Computed values

## Hf4TiC5 (I4/m), (100) surface, 3.6 Å film
HSE06 results
electron work function: 3.63 eV

## NbW4Mo2 (Fmm2), (010) surface, 8.9 Å film
PBEsol results
electron work function: 4.78 eV

## MoTa₃ (Pmma, No. 51), (100) face, t_film = 6.9 Å
vdW-DF-cx results
electron work function: 4.42 eV

## GaNZr₃ (Cmcm, No. 63), (110) face, t_film = 12.9 Å
PBEsol results
electron work function: 3.36 eV

## ScZr2Bi (Cmcm), (001) surface, 4.3 Å film
HSE06 results
electron work function: 3.52 eV

## CNbV₂ (Cmcm, No. 63), (010) face, t_film = 4.4 Å
HSE06 results
electron work function: 3.84 eV

## Cr₆Ge₆Y (P6/mmm, No. 191), (10-11) face, t_film = 11.6 Å
HSE06 results
electron work function: 4.62 eV

## CoPdY₄ (C2/c, No. 15), (001) face, t_film = 10.2 Å
PBEsol results
electron work function: 3.03 eV